Calculated properties

At the LDA level, full-Heusler MnCo₂Si shows a density of states within about 0.4 eV of the Fermi level of 0.527 states/eV per atom, a spin polarisation near the Fermi level of 21.62 % and a largest spin moment on one atom of 2.841 μB. Experiment gives it an ordered moment of 3.57 μB (Heusler, for Mn).
At the PBEsol level, HfZrN₂ (#129) shows a density of states within about 0.4 eV of the Fermi level of 0.303 states/eV per atom.